La$_2$Pd$_2$GeBi (#187) by r2SCAN → interband ε2 (3 eV) 11, interband ε2 (5 eV) 7.8